formula  symmetry  system  functional  remark  result
reaction Rh(Me-amd)(CO)2* → Rh(Me-amd)(CO)* + CO* on Rh(111) precovered with 15.9 Zn per nm²  -  1.57 nm² cell, Me-amd: N,N'-dimethylacetamidinate  RPBE//rev-vdW-DF2  the barrier may be too high, as the path starts above the reactants' lowest state  transition-state energy relative to the gas-phase reactant 1.49 eV; transition-state destabilisation relative to the clean surface, both energies referenced to the gas (positive = less stable) 2.07 eV
O-covered Ir(100) at a coverage of 20.4 O atoms/nm², starting from the clean surface  -  removal of one surface atom as IrO3(g), surface unit cell of 1.18 nm²  RPBE//r2SCAN+rVV10  not checked against measurements; a rebuilt layer, which a real surface needn't reach; an upper bound; r2SCAN+rVV10's magnetism here may be an artefact; this coverage is unstable against its neighbours, or a lower structure was missed  lowest removal energy found among the sites, with any ligands supplied by the surface 1.93 eV
an adlayer of dmap on Al-terminated Ni2Al3(10-11)  -  1.93 nm² cell, dmap: 1-dimethylamino-2-propoxide  rev-vdW-DF2  -  work function for an areal density of 0.5 adsorbates per nm² 3.18 eV; mean Bader charge per adsorbate at 0.5 per nm² -1.05 e; work function for an areal density of 1.0 adsorbates per nm² 2.64 eV; mean Bader charge per adsorbate at 1.0 per nm² -1.07 e; work function for an areal density of 1.6 adsorbates per nm² 2.25 eV; mean Bader charge per adsorbate at 1.6 per nm² -1.08 e
amorphous In-Ga oxide (In:Ga = 2:1)  -  O atom (neighbours Ga at 1.84 Å (which has 4 O), In at 2.08 Å (5 O), In at 2.19 Å (5 O); 2.13 Å from the defect) at an O vacancy (charge +2; the missing O was bonded to 2 In and 1 Ga; nearest metals Ga at 2.0 Å, In at 2.3 Å, In at 2.6 Å, Ga at 2.9 Å and Ga at 3.7 Å), 1 eV broadening, energy scale calibrated to ZnO's measured peak  r2SCAN with a full core hole  not checked against measurements; a learned potential made the glass  peak absorption cross section at the oxygen K edge (1st peak out of 3) 0.91 Mb; O K-edge absorption cross section at the 2nd of 3 peaks 0.74 Mb; O K-edge XANES peak cross-section (peak 3 of 3) 0.37 Mb
SiCl$_3$OC(CH$_3$)(CHC(CH$_3$)(O))(ads) → acac(ads) + SiCl$_3$(ads) on ScSi(010) with Sc/Si termination (axes c < a < b)  -  acac: acetylacetonate  harmonic transition-state theory on r2SCAN+rVV10//rev-vdW-DF2  the same calculation in rev-vdW-DF2 missed its lab check on barriers; a lower, chelated state may have been missed; the path may rise further; it probably has a faster way to split; only an estimate, as no saddle converged  base-10 logarithm of the forward reaction rate constant in s⁻¹ at 200 °C 11.4; base-10 logarithm of the forward reaction rate constant in s⁻¹ at 300 °C 11.5; base-10 logarithm of the forward reaction rate constant in s⁻¹ at 400 °C 11.6
monoclinic hafnia  No. 14  Sr$_{Hf}$ defect, charge -1, spin 1/2, about C1 symmetry, nucleus: Hf with 7 O at 2.04 to 2.23 Å, 6.77 Å from the atom with the most spin  DD-PBE0 on HSE06 geometries  this charge is never the stable one  atomic spin population (Voronoi partitioning) 0.000 electrons
aqueous YCl$_2$(H$_2$O)-OY(OH)$_2$(H$_2$O) + H$_3$PO$_4$ reaction (Y–O cleavage, Y$_2$O$_3$ cluster model)  -  1 M etchant, 3 more waters treated explicitly, bond from the metal to the incoming group forms first  ωB97M-V/C-PCM//B3LYP-D4  this method missed its lab check; the metal has fewer neighbors than in many solids, so may react far more easily than its film; the metal may hold too few waters; ωB97M-V's barriers on metals are below measured ones; forms with a further bridge, which can be much lower, were left out  Gibbs energy of activation at 25 °C taken as the largest increase from the reactants or any preceding minimum 74.7 kJ/mol; log10 of the Eyring rate constant per bond (s⁻¹) at 25 °C and 1 M etchant -0.3
Mo(C$_6$H$_6$)$_2$* → Mo(C$_6$H$_6$)* + C$_6$H$_6$* on Mo(321) precovered with 10.8 H atoms/nm²  -  1.67 nm² surface supercell  harmonic transition-state theory on optB88-vdW//rev-vdW-DF2  the same calculation in rev-vdW-DF2 missed its lab check on clean surfaces' barriers; an adsorbate's ring lies on the surface, and has nearly left its metal; no saddle, and the path may rise further; may be too fast, as any rise to the separated fragments isn't counted  base-10 logarithm of the forward reaction rate constant in s⁻¹ at 200 °C 9.1; base-10 logarithm of the forward reaction rate constant in s⁻¹ at 300 °C 9.8; base-10 logarithm of the forward reaction rate constant in s⁻¹ at 400 °C 10.3